Simulation summary

When the (010) face of monoclinic Zr2CoGe [P2_1/m, No. 11] (11.2 Å slab) is calculated with HSE (remark: doubtful: it includes the strain energy of another functional's geometry), the surface energy is 1.83 J/m2.
We ran DFT-LDA on the (11-20) surface of Cd4HgSe5 [R3m] (6.5 Å film) (remark: doubtful: it includes the strain energy of another functional's geometry) and found that its surface energy is 0.47 J/m2.
We ran GGA-PBEsol on Ag12In2Sn [I4/m] and found that its energy of formation is -0.05 eV/atom.
When a neutral S vacancy in a sheet of HfSn2S2Se4 (27-atom cell) is calculated with optB88-vdW (remark: doubtful), the ionization energy is 5.96 eV.
When a neutral Al-on-Sb antisite (site 3 of 5) in Ga5AlPSb5 [P1] (24-atom cell) is calculated with GGA-PBEsol, the calculated gap between filled and empty levels is 0.000 eV.
We ran r²SCAN on Zr2S [Cmcm] and found that its volume is 20.4 Å³/atom.
We ran MACE-MPA-0 (machine-learned potential) on Ca4FeO5 [I4/m] and found that its volume is 13.5 Å³/atom.
When neutral O at an interstitial site in monoclinic ordered YSc1.5Ga0.5N3 [C2/m, No. 12] (36-atom host supercell) is calculated with r²SCAN, the largest shift of a host atom is 0.897 Å.
We ran r²SCAN on a film with its surfaces parallel to the (101) planes of ZrCo2Ni4 (approximately 11 Å thick, indexed in the ordered unit cell, with Pd on the outermost Ni sites) and found that its density of states within about 0.2 eV of the Fermi level is 0.736 states/eV per atom, its spin polarisation near the Fermi level is -48.09 % and its largest spin moment on one atom is 2.064 μB.
When NbWRuCo5 [Pmm2] is calculated with HSE12, the density of states within about 0.4 eV of the Fermi level is 0.291 states/eV per atom.
We ran r²SCAN on the (110) face of tetragonal FePd8 [I4/mmm, No. 139] (11.6 Å slab) and found that its density of states within about 0.2 eV of the Fermi level is 0.859 states/eV per atom, its spin polarisation near the Fermi level is -40.74 % and its largest spin moment on one atom is 3.633 μB.
When Al replacing In in tetragonal Sr2Au4InSn3 [P-4m2, No. 115] (site fraction 1/4) is calculated with GGA-PBEsol, the substitution energy is -0.20 eV.
We ran GGA-PBEsol on tetragonal AgZn2AlTe4 [I-42m, No. 121] and found that its calculated widest gap near the Fermi level is 1.062 eV and its calculated gap between filled and empty levels is 1.062 eV.
We ran HSE on a neutral Bi vacancy in Sc2Cu2Bi [P4/mbm] (30-atom cell, from the pure elements) (remark: doubtful: it includes the strain energy of another functional's geometry) and found that its defect formation energy is 2.76 eV.
We ran r²SCAN on neutral antisite Y on the Ga sublattice in tetragonal Y2GaSi2 [P4/mbm, No. 127] (30-atom host supercell) and found that its density of states within about 0.4 eV of the Fermi level is 0.388 states/eV per atom.
When Sb replacing Bi in cubic Zr4Bi3 [I-43d, No. 220] (site fraction 1/12) is calculated with PET-MAD-S 1.6 (machine-learned potential), the substitution energy is -0.85 eV.